DFT results

the gas-phase dissociative electron attachment e⁻ + MePO3H2 → CH3PO2OH + H⁻, parent molecule: methylphosphonic acid | PBE0-D3(BJ)//ωB97X-D3(BJ) (remark: not checked against measurements) | thermochemical onset at 0 K 4.01 eV
pristine ruthenium (0001) substrate, C atom (bonded to 3 H and C) of intact adsorbed EtI, at a coverage of 0.99/nm² | RPBE ΔSCF on r2SCAN+rVV10 geometries (remark: not checked against measurements; at best metastable, as a reacted form is lower) | core-level C 1s binding-energy shift (relative to C bonded to 3 H and C in gaseous EtI, after adding the adsorbate-free surface's work function) -1.35 eV
hexagonal wurtzite ZnO with 4.17% oxygen deficiency in the form of uncompensated vacancies, fully relaxed Zn₄₈O₄₆ supercell | r2SCAN+rVV10 | average effective coordination number of Zn 3.8 | mean bond distance of Zn to its bonded neighbours 1.968 Å | average effective coordination number of O 4.0 | mean bond distance of O to its bonded neighbours 1.967 Å
hydrogen-free silicon oxycarbide glass with 9 atomic percent carbon (simulated as Si₄₂C₁₀O₆₄), reaction Si-O + H2O → Si-OH + H-O of one molecule with one Si-O bond, min. found across such bonds | rev-vdW-DF2 on r2SCAN+rVV10 geometries (remark: barely checked against measurements; the glass is a bond-switching model; probably about 0.2 eV too low, to judge by coupled cluster on molecules) | saddle-point energy (isolated molecule + pristine glass taken as zero) -0.04 eV
gas-phase reaction [Sn(OiPr)2]2 → 2 Sn(OiPr)2 | r2SCAN-D4//PBE0-D3(BJ) (remark: not checked against measurements) | dissociation enthalpy (T = 298 K) 164.1 kJ/mol
the gas-phase dissociative electron attachment e⁻ + Zr(OiPr)2 → Zr(OiPr)⁻ + OiPr | ωB97M-V//ωB97X-D3(BJ) (remark: not checked against measurements; a ground state's spin is unsure; spin-contaminated) | thermochemical onset at 0 K 4.61 eV
SiO₂ in P3₁21, low-quartz structure, uniaxial strain ⊥ (11-20), laterally clamped | RPBE (remark: not checked against measurements; the crystal gives way abruptly) | theoretical strength in uniaxial strain, taken at the first true-stress peak 36.4 GPa | engineering strain corresponding to the ideal tensile strength 25.5 %
gas-phase dissociative ionization e⁻ + AlMe2(nPr) → AlMe2⁺ + nPr + 2 e⁻ | r2SCAN-D4//ωB97X-D3(BJ) (remark: not checked against measurements) | thermochemical onset at 0 K 9.28 eV
Mo(110)-(2×1)-O (θ = 1/2, 3-fold hollow sites), C atom (bonded to O and 2 C; one of 2 alike) of intact adsorbed acetylacetone (enol), at a coverage of 0.89/nm² | PBEsol ΔSCF on r2SCAN+rVV10 geometries (remark: its lab check passed, but had no case like this; at best metastable, as a reacted form is lower) | C 1s binding energy (referenced to the Fermi level, calibrated to one measured line) 285.98 eV
gas-phase reaction Cu(hfac)2(NCMe) → Cu(hfac)2 + MeCN, NCMe: acetonitrile, hfac: hexafluoroacetylacetonato | PBE0-D3(BJ) (remark: this method missed its lab check) | BDE at 298 K 41.3 kJ/mol | reaction entropy at 298 K and 1 bar 132 J/(mol K)
reduction half-reaction [Fe(C₃H₂O₄)(H₂O)₄]⁺ + e⁻ → [Fe(C₃H₂O₄)(H₂O)₄] in water, ligand, in any protonation state: malonate | r2SCAN-D4/SMD//B3LYP-D4 with 12 explicit outer waters (remark: the method's mean absolute error on like measurements is 0.30 V) | E° vs SHE -0.07 V
β-Si₃N₄(0001) with surface densities of 6.0 NH₂/nm² and 6.0 NH/nm², etch step (*N)2(*NH)SiF + H2O(g) → (*N)2SiF(OH)···*NH2 (H2O adding across the Si-N back bond (to *NH)), surface unit cell of 1.50 nm² | transition-state theory on RPBE//r2SCAN+rVV10 (remark: r2SCAN+rVV10 missed its lab check on barriers) | log10 of the reaction rate per free site (s⁻¹) from the gas at 1 Torr and 25 °C -31.0 | log10 of the reaction rate per free site (s⁻¹) from the gas at 1 Torr and 250 °C -17.1 | log10 of the reaction rate per free site (s⁻¹) from the gas at 1 Torr and 600 °C -9.5
alpha-AlF₃(11-20), reaction Al* + F* + H(Me2amd)(g) → Al(Me2amd)* + HF(g) (Me2amd = N,N'-dimethylacetamidinate) at a top Al atom (originally bonded to 5 F), surface unit cell of 1.39 nm² | RPBE//r2SCAN+rVV10 (remark: not checked against measurements) | reaction energy of the ligand's uptake 0.09 eV
Si₀.₅Ge₀.₅(100)-(2×1):Cl (1 Cl per dimer atom), reaction Cl* + SiH2Cl2 → H* + SiHCl3, A = 1.22 nm², P = 10 Pa | transition-state theory on HSE06-D3(BJ)//r2SCAN+rVV10 (remark: not checked against measurements; one random arrangement of the alloy) | log10 of the first-order rate constant for desorption of the gaseous product in s⁻¹ at 250 °C 13.0
dimerized Si(100) slab (2×1 reconstruction, one terminal H per dimer atom), band of the skeletal bend at B bonded to two Cl and Si (mixed with the skeletal bend at Si bonded to B and three Si; motion of the slab's own bonds; one mode per cell) at the reacting site after the step Si-H* + BCl3 → Si-BCl2* + HCl, 1.2 nm² supercell | r2SCAN+rVV10 (remark: the product may have lower forms; less sure, as it couples to atoms that were held) | harmonic frequency 427 cm⁻¹
WC in P-6m2, Ni diffusion via vacancies, C-substitutional, in a pair with V_C, rich limits at Δμi = 0 or zero vacancy formation energy, whichever is reached first, without other compounds | PBEsol on r2SCAN geometries (remark: the same calculation in r2SCAN missed its lab check; diffusion in real samples may be far faster) | activation energy of diffusion with equilibrium vacancies, W-rich 4.26 eV | activation energy of diffusion with equilibrium vacancies, C-rich 4.75 eV
a-InGaZnO (In:Ga:Zn = 3:1:2), O atom (bonded to 1 In and 2 Zn; 3.93 Å from the defect) at an O vacancy holding two H (charge 0; as two H on metals; the missing O was bonded to 4 In; nearest metals In at 1.9 Å, In at 2.2 Å, In at 2.4 Å, In at 2.4 Å and Ga at 3.4 Å) | HSE06 on r2SCAN geometries (remark: such values missed their lab check; a learned potential made the glass) | ¹⁷O quadrupole coupling C_Q (eQV_zz/h) 4.47 MHz
GeSi₃ in P-4m2, Sb_Ge center, chemically ordered alloy | HSE06 + a hydrogenic model with r2SCAN's band mass (remark: this method missed its lab check) | (0/+) thermodynamic transition level above the valence band edge 0.90 eV | donor ionization energy (0/+) 0.03 eV
gaseous SiMe2(NHMe)⁺, singlet, cation of: dimethyl(methylamido)silicon | ωB97X-D3(BJ) | E_ZPE 3.543 eV
amorphous Ta2O5 with 4.7 OH per nm², reaction [C2H3O2]H* + Hf(NMe2)4 → [C2H3O2]Hf(NMe2)3* + HNMe2 (Hf(NMe2)4 = tetrakis(dimethylamido)hafnium) at a full inhibitor layer of acetic acid (bound by AcOH + OH* → C2H3O2* + H2O; 3.9 per nm²), 1.27 nm² cell | r2SCAN+rVV10 (remark: not checked against measurements; one patch of a glass that a learned potential made; the slab has a lower form) | adsorbed-product state energy with respect to the isolated reactants -2.85 eV | net reaction energy with reactants and products at infinite separation -2.00 eV
wurtzite Al₀.₇₅Sc₀.₂₅N with 8.33% Y on the cation sublattice, (0001) layer biaxially strained by -2%, one Al₃₂Sc₁₂Y₄N₄₈ quasirandom cell, no configurational averaging | DFT (PBEsol) (remark: not checked against measurements) | piezoelectrically stiffened longitudinal sound velocity along the c axis 8.66 km s⁻¹
dissociative electron attachment to gas-phase FeOBr yielding Br⁻ and FeO | CCSD(T)//ωB97X-D3(BJ) (remark: not checked against measurements; some of this molecule's thresholds have a large triples correction) | thermochemical onset at 0 K 0.34 eV
3-layer stack of BN in Ab Bc Ca stacking, sites labeled bottom to top, uppercase for anions and lowercase for cations | rev-vdW-DF2 with spin-orbit coupling (remark: not checked against measurements) | CBM weight on layer 2 from the bottom 42 % | CBM weight on layer 3 from the bottom 44 %
dissociation of adsorbed Al(C₂H₅)₂(acac) into adsorbed Al(C₂H₅)₂ and adsorbed acac on Al/Rh-terminated RhAl(110), acac: acetylacetonate | RPBE//rev-vdW-DF2 (remark: only an estimate, as no saddle converged; the reactant is unbound in this method, so this means little) | activation energy (Ea) relative to the adsorbed reactant state 1.08 eV